Simulation summary

SiClI2(a) → SiClI(a) + I(a) on the Si-terminated (111) face of CoSi2
functional: harmonic transition-state theory on optB88-vdW//rev-vdW-DF2
remark: the same calculation in rev-vdW-DF2 missed its lab check on barriers
log10 of the forward rate constant in s⁻¹ (200 °C): 11.8
log10 of the forward rate constant in s⁻¹ (300 °C): 11.9
log10 of the forward rate constant in s⁻¹ (400 °C): 11.9
log10 of the backward rate constant in s⁻¹ (300 °C, per site at unit coverages): 8.6

the reaction CH3C* → CH2C* + H* on N-terminated ε-TaN(10-11)
functional: harmonic transition-state theory on rev-vdW-DF2
remark: this method missed its lab check on barriers; the barrier may be too low, as DFT didn't follow the whole path; the saddle is mainly another motion than the bond's breaking
log10 of the forward rate constant in s⁻¹ (200 °C): 4.9
log10 of the forward rate constant in s⁻¹ (300 °C): 6.2
log10 of the forward rate constant in s⁻¹ (400 °C): 7.2
log10 of the backward rate constant in s⁻¹ (300 °C, per site at unit coverages): 2.5

dissociation of adsorbed CF3C(O)CHC(CF)O into adsorbed CC(O)CHC(CF3)O and F on Ru(0001)
functional: harmonic transition-state theory on optB88-vdW//rev-vdW-DF2
remark: the same calculation in rev-vdW-DF2 missed its lab check on barriers
log10 of the forward rate constant in s⁻¹ (200 °C): 8.6
log10 of the forward rate constant in s⁻¹ (300 °C): 9.4
log10 of the forward rate constant in s⁻¹ (400 °C): 10.0
log10 of the backward rate constant in s⁻¹ (300 °C, per site at unit coverages): 2.4

the reaction Ru(CH3CH(CH2)CH3)Cl3* + H* → RuCl3* + CH3CH(CH3)CH3* on Al-terminated RuAl(100)
functional: harmonic transition-state theory on r2SCAN+rVV10//rev-vdW-DF2
remark: the same calculation in rev-vdW-DF2 missed its lab check on barriers; a lower minimum lies just before the saddle
log10 of the forward rate constant in s⁻¹ (200 °C, per site at unit coverages): 9.4
log10 of the forward rate constant in s⁻¹ (300 °C, per site at unit coverages): 10.2
log10 of the forward rate constant in s⁻¹ (400 °C, per site at unit coverages): 10.7